Computed values

MgVN2 [R-3m], (10-10) surface, 5.8 Å film; HSE06 hybrid DFT; work function φ 4.0 eV
C4OTi5 [R-3m], neutral C-site vacancy (V_C) (site 2 of 2), 40-atom host supercell; GGA-PBEsol; electronic density of states near the Fermi level (within about 0.4 eV) 0.333 states/eV per atom